{"formula": "hydroxylated wz-ZnO(0001) (5.6 μ-OH nm⁻²)", "case": "O atom (in C2H3O2; bonded to C, and to Zn of the surface; one of 2 alike) of the adsorbed product of the step OH* + AcOH → OAc* + H2O, θ = 0.92 nm⁻²", "xc": "r²SCAN ΔSCF on r²SCAN+rVV10 geometries", "remark": "the slab has an unscreened polarization field; the product may have lower forms", "final-state (screening) part of the O 1s shift (relative to the substrate's own line) [eV]": 1.25}